Calculated properties

Ta2Nb2C3 [C2/m] was studied in r2SCAN, where its mean interband ε2 from 800 to 2500 nm equals 30. Within r2SCAN, WPt6Au [P4/mmm] is found to have a mean interband ε2 from 800 to 2500 nm of 61. Ag1 Mn1 Zn2 [P4/mmm] was studied in r2SCAN, where its mean interband ε2 from 800 to 2500 nm equals 43. HfTi2AlC [P4/mmm] was studied in r2SCAN, where its mean interband ε2 from 800 to 2500 nm equals 17.